Simulation summary

Calculations on a surface Pt atom (bonded to 9 Pt, and to C of the adsorbate; 0.2 Å above the adsorbate-free surface's top heavy atom; one of 2 alike) beside reacted InMe3 (split into CH3In (on Pt) and 2 × CH3 (on Pt)) on bare Pt(111) (coverage 0.94 per nm²) with r2SCAN+rVV10 (remark: other products may be lower) yield a shortest Pt–Pt bond length of 2.76 Å, a longest Pt–Pt bond of 2.93 Å and a substrate–adsorbate bond distance d(Pt–C) of 2.06 Å.
Calculations on the etch step (*O)SiF3 + ClF3(g) → *OClF2 + SiF4(g) (ClF3 breaking the last Si-O back bond; once the site has reacted with 2 HF) on α-cristobalite SiO2(101) with 4.9 F per nm² (1.63 nm² cell) with rev-vdW-DF2//r2SCAN+rVV10 (remark: not checked against measurements; a better way to the gas may need less; other bonds change too) yield a desorption energy of the gas-phase product of 0.22 eV.
Calculations on Si-H bond cleavage in Si(CH3)3-H, a cluster model of H-rich SiC or SiCO, by aqueous HF2⁻ (3 additional explicit water molecules, 1 M etchant, direct pathway without adduct formation) with ωB97M-V/SMD//B3LYP-D4 (remark: this method missed its lab check) yield an electronic energy of the reactant complex relative to the isolated reactants of -22.0 kJ/mol, an electronic energy of the transition state relative to the separated reactants (Si-F forms, Si-H breaks and H transfer) of 53.8 kJ/mol and an electronic energy of the product complex relative to the isolated reactants of -85.2 kJ/mol.
With harmonic transition-state theory on RPBE//rev-vdW-DF2, we obtain for the surface reaction H2O* → OH* + H* over Ru(10-15) at a chd coverage of 1.2 per nm² (1.69 nm² cell, chd: 1,3-cyclohexadiene) (remark: any barrier to entering the layer is left out) a log10 of the reactive sticking probability at 300 °C, assuming no blocking by the layer of -6.3.
With HSE06, we obtain for a S(As) center in Al2SbAs (space group No. 115) (chemically ordered alloy, elemental reservoirs (Δμ_i = 0 for all species)) (remark: not checked against measurements) a formation energy for E_F in the middle of the band gap of -0.26 eV, an energetically most favorable charge state, Fermi level halfway between VBM and CBM of 1 e and a ΔE_f(q = +1) with the Fermi energy at the VBM of -0.93 eV.
Calculations on an O atom (bonded to 2 In and 1 Zn; 3.04 Å from the defect) at an O vacancy (charge +2; the missing O was bonded to 2 In, 1 Ga and 1 Zn; nearest metals In at 1.9 Å, Ga at 2.0 Å, In at 2.6 Å, In at 2.9 Å and Zn at 3.2 Å) in amorphous mixed oxide of indium, gallium and zinc in the atomic proportions 3:1:2 with r2SCAN (remark: such values missed their lab check; a learned potential made the glass; includes a lasting rearrangement of the glass) yield a NQCC C_Q for ¹⁷O of 4.29 MHz and an asymmetry η_Q of the quadrupole coupling tensor of 0.12.
Calculations on the reaction Pb (adatom) + Si (top layer) → Pb (top layer) + Si (adatom) (an adatom's exchange into the top layer) on bare Si(001)-(2×1) surface, biaxial strain +1.5% (A = 2.44 nm² per surface cell) with r2SCAN+rVV10 (remark: a bare dimer is flat rather than buckled in some state; on this stretched face a flat dimer may be lower) yield a change in the calculated reaction energy on including ZPE of -0.01 eV.
With ωB97M-V/C-PCM//B3LYP-D4, we obtain for the aqueous cleavage of the Si-Si bond of SiH(OH)-SiH2 in the ring SiH(OH)(SiH2)5 (a cluster model of amorphous silicon) by HF (microsolvated by 3 extra waters, 1 mol/L etchant, associative route) (remark: this method missed its lab check) a product-complex free energy at 25 °C, referenced to the free reactants of -86.6 kJ/mol.